Simulation summary

We ran mBJ on O2 Ti1 (P3₁21, trigonal) (+1% strain along [11-20], no Poisson relaxation) and found that its CBM effective mass is 1.38 m_0. In experiments on unstrained O2 Ti1 (anatase, I41/amd), the electron mass is 1 m_e (smallest effective mass, slightly oxygen-deficient). We ran MACE-MPA-0 (machine-learned potential) on ZrPbGeSiO8 (P2) (remark: without LO-TO splitting) and found that its highest optical phonon frequency at Γ is 692 cm^-1.